First-principles data

Task: estimate the rev-vdW-DF2 result for Cu_3 supported on CH3-passivated Si(111), every top-layer Si atom capped by a single CH3 (lowest-energy geometry found, no chemical reaction with the support) (remark: the same calculation in r2SCAN+rVV10 missed its lab check; may include a change of the surface itself).
Answer: E/atom above the bulk metal 2.16 eV and cohesive energy per atom of the adsorbed cluster, including its bonding to the surface, vs. free atoms (positive = bound) 1.44 eV

Q: What does transition-state theory on ωB97M(2)//PBE0-D3(BJ) give for the gas-phase reaction BCl2(OMe) → BHCl2 + HCHO (remark: not checked against measurements)?
A: The log10 of the HPL rate constant k∞ in s⁻¹ at 200 °C is -18.2, the log10 of the HPL rate constant k∞ in s⁻¹ at 300 °C is -12.7 and the log10 of the HPL rate constant k∞ in s⁻¹ at 400 °C is -8.8.

Q: What does transition-state theory on r2SCAN+rVV10 give for the etch step F2(g) → F (on a further Ge) + F (on a further Si), with the surface's Ge-Si parted (the first reaction of F2 near the Si-Ge back bond of (*Ge)SiF3; once the site has reacted with 2 F2) on Si0.5Ge0.5(100)-(2×1), with one F on each dimer atom (at a site where one Ge atom starts bonded to Si at 2.36, Ge at 2.43, Ge at 2.44, Ge at 2.45 Å, 1.22 nm² cell) (remark: this method missed its lab check on barriers; another bond may react more easily; one random arrangement of the alloy; the saddle may be that of another motion)?
A: The log10 of the rate in s⁻¹ at which a free site reacts over the barrier with the gas at 1 Torr, 25 °C is 4.3, the log10 of the rate in s⁻¹ at which a free site reacts over the barrier with the gas at 1 Torr, 250 °C is 3.9, the log10 of the rate in s⁻¹ at which a free site reacts over the barrier with the gas at 1 Torr, 600 °C is 3.8, the log10 of the surface reaction rate constant in s⁻¹ at 25 °C, from the adsorbed state is 11.2 and the log10 of the surface reaction rate constant in s⁻¹ at 250 °C, from the adsorbed state is 11.5.

Task: estimate the r2SCAN on r2SCAN+rVV10 geometries result for a free-standing Hf0.5Zr0.5O2 slab (parent phase: polar orthorhombic Pca21, orientation: (001), cation layers: 6) (polar axis c, Hf and Zr in alternate planes, with 1 × (O replaced by NH) on each face per 26 Å² cell, faces named by its polarization as cut) (remark: not checked against measurements; the film left that phase as it relaxed, and what it became depends on the search).
Answer: excess energy normalised to surface area, averaged over both sides, taking the crystal and free NH3 and H2O at 0 K as zero 2.179 J/m2 and E − E_ref (ref.: bulk monoclinic P21/c with isolated NH3 and H2O at 0 K) 654.8 meV per cation

Q: What does CCSD(T)//ωB97X-D3(BJ) give for the addition MoO2I2(g) + SiH4(g) → Mo(SiH3O)(OH)I2(g) (remark: not checked against measurements)?
A: The enthalpy of reaction at 298 K is -51.4 kJ mol⁻¹.

Task: estimate the DFT-LDA result for wurtzite AlN doped with 16.7% Lu on the cation sites ((0001) layer under equibiaxial strain of +3%, one Al40Lu8N48 special quasi-random cell, domain-wall-free polarity inversion through the h-BN-like layered structure) (remark: the same calculation in r2SCAN+rVV10 missed its lab check; real films switch at far lower fields).
Answer: intrinsic switching field from the maximum slope of the energy path, forward 17.5 MV/cm and intrinsic coercive field from the maximum slope of the switching path, backward 17.5 MV/cm

Task: estimate the PBEsol on r2SCAN geometries result for the (110) antiphase boundary in cubic zinc sulfide (space group F-43m, cubic) (with in-plane displacement from the ideal configuration, n-type, carrier density 10×10²⁰ cm⁻³) (remark: not checked against measurements).
Answer: planar fault energy 951 mJ/m²

Task: estimate the ωB97M-V//ωB97X-D3(BJ) result for gaseous IrBr (name: iridium monobromide) (remark: a ground state's spin is unsure).
Answer: Ir 6s component of the MO hosting the attached electron after geometry relaxation of the anion 52 %, Br 4p component of the MO hosting the attached electron after geometry relaxation of the anion 22 %, Ir 5d component of the MO hosting the attached electron after geometry relaxation of the anion 12 %, fraction of the excess-electron orbital not spanned by the occupied free-atom shells at the anion equilibrium geometry 13 % and excess-electron orbital RMS radius (optimised anion) 2.2 Å

Task: estimate the r2SCAN+rVV10 result for BaZrO3 with the ilmenite structure (R-3 structure at its equilibrium lattice parameters) (remark: not checked against measurements; the ilmenite-type cell's phonons weren't tested).
Answer: smallest unit cell dimension 5.756 Å, intermediate unit-cell dimension 5.756 Å, longest lattice parameter 16.945 Å, V per formula unit 81.03 Å^3 and maximum ionic displacement relative to the ideal sites 0.22 Å

Task: estimate the optB88-vdW//r2SCAN+rVV10 result for the reaction Ta(NMe2)5 → Ta(NMe2)4* + NMe2* (Ta(NMe2)5 = pentakis(dimethylamido)tantalum) at a full inhibitor layer of (dimethylamino)trimethylsilane (bound by SiMe3(NMe2) → SiC5H14N* + ½ H2; 1.9 per nm²), less one molecule per cell, on pristine Ru(0001) (surface cell area 1.57 nm²) (remark: not checked against measurements; an unconfirmed saddle).
Answer: apparent activation energy relative to the separated reactants -0.31 eV, activation barrier from the adsorbed state 1.25 eV and change in transition-state energy due to the inhibitor (inhibited − uninhibited, most favorable site on each) 1.23 eV

Q: What does PBEsol on HSE06 geometries give for an O vacancy with 2 N in place of 2 O beside it (charge 0; 1.3 Å into the amorphous Al2O3 from the interface; nearest its centre are Al at 1.3 Å, N at 1.3 Å and N at 1.8 Å) in a stack of amorphous Al2O3/amorphous InGaZn4O7 heterostructure (remark: atoms' shifts narrowly missed their lab check; one small model of the interface; includes a wider rearrangement of the stack; atoms move off their sites)?
A: The change in initial-state Al 2p binding energy caused by the defect at one atom 1.3 Å from its centre is -0.53 eV, the change in initial-state Ga 2p binding energy caused by the defect at one atom 2.2 Å from its centre is -0.84 eV, the change in initial-state Zn 2p binding energy caused by the defect at one atom 2.2 Å from its centre is -0.29 eV, the defect-induced chemical shift of the oxygen 1s binding energy (initial state, one atom, lower-valued of 2 environments at 2.7 Å from the defect centre) is -1.24 eV, the initial-state contribution to the defect-induced O 1s binding-energy shift ΔE_B of an individual atom 2.7 Å from the defect center (algebraically higher of 2 distinct shifts at that distance) is 0.15 eV and the change in initial-state O 1s binding energy caused by the defect at one atom 2.8 Å from its centre is -0.03 eV.

Q: What does r2SCAN+rVV10 give for rhodium (111) surface, bare before adsorption, with 8.0 × 10¹⁴ H atoms/cm² adsorbed (0.75 nm² supercell) (remark: from a provisional projection; its electronic state is in doubt; r2SCAN+rVV10's magnetism here may be an artefact)?
A: The baseline mean ICOHP per surviving Rh–Rh back bond, prior to modification, surface Rh that goes on to bond 1 added H is -1.27 eV and the final-state average ICOHP of the unbroken back bonds to Rh of surface Rh atoms having 1 added H neighbours is -1.21 eV.

Q: What does LAK on r2SCAN geometries give for a Ga atom (neighbours O at 1.82, 1.88 and 1.88 Å; nearest metal Zn at 2.84 Å; 1.64 Å from the defect) with the most spin in its sphere at an O vacancy (charge +1; the missing O was bonded to 1 Ga and 3 Zn; nearest metals Ga at 1.6 Å, Zn at 2.0 Å, Zn at 2.7 Å, Zn at 2.8 Å and Ga at 3.6 Å) in amorphous InGaZnO4 (remark: not checked against measurements; a learned potential made the glass; the isotropic part lacks core polarization; this form is never the stable one in HSE06)?
A: The isotropic average Tr(A)/3 of the ⁶⁹Ga hyperfine tensor is 2057 MHz, the ⁶⁹Ga principal hyperfine coupling (smallest in magnitude) is 1972 MHz, the principal ⁶⁹Ga HFCC (middle in magnitude) is 1974 MHz and the ⁶⁹Ga hyperfine tensor eigenvalue of greatest magnitude is 2225 MHz.

Task: estimate the transition-state theory on ωB97M-V//r2SCAN+rVV10 with a CCSD(T) cluster correction result for the reaction OH* + CF3COOH → O2CCF3* + H2O (surface group's replacement) on a-SiO2 with 4.1 OH/nm² (1.45 nm² supercell) (remark: not checked against measurements; one patch of a glass that a learned potential made).
Answer: decadic logarithm of the rate per available site in 1/s, from the gas phase over the barrier, at 1 Torr and 200 °C -4.1, decadic logarithm of the rate per available site in 1/s, from the gas phase over the barrier, at 1 Torr and 300 °C -3.5, decadic logarithm of the rate per available site in 1/s, from the gas phase over the barrier, at 1 Torr and 400 °C -3.1, log10 of the surface reaction rate constant in s⁻¹, starting from the adsorbed state, at 100 °C -5.2, log10 of the surface reaction rate constant in s⁻¹, starting from the adsorbed state, at 200 °C -1.7 and log10 of the surface reaction rate constant in s⁻¹, starting from the adsorbed state, at 300 °C 0.5

Task: estimate the r2SCAN + SOC result for orthorhombic TaNiGe (space group Pnma, orthorhombic) (structure optimized with r2SCAN, axes chosen so that c > a > b).
Answer: ballistic-limit conductance per cross-sectional area, current crossing the (001) plane 0.321 ×10¹⁵ S/m², ballistic-limit conductance per cross-sectional area, current crossing the (100) plane 0.469 ×10¹⁵ S/m², ballistic-limit conductance per cross-sectional area, current crossing the (010) plane 0.349 ×10¹⁵ S/m², ballistic-limit conductance per cross-sectional area, current crossing the (110) plane 0.357 ×10¹⁵ S/m², ballistic-limit conductance per cross-sectional area, current crossing the (101) plane 0.421 ×10¹⁵ S/m² and ballistic-limit conductance per cross-sectional area, current crossing the (011) plane 0.345 ×10¹⁵ S/m²

Q: What does r2SCAN meta-GGA give for a Zn atom (bonded to 4 O; 3.31 Å from the defect) at an O vacancy (charge 0; the missing O was bonded to 1 In and 3 Zn; nearest metals In at 1.7 Å, Zn at 1.7 Å, Zn at 1.7 Å, Zn at 2.6 Å and Zn at 3.3 Å) in non-crystalline In-Zn oxide of metal composition In:Zn = 1:1 (remark: such values missed their lab check; a learned potential made the glass)?
A: The ⁶⁷Zn NQCC (C_Q) is 25.8 MHz and the EFG tensor asymmetry is 0.14.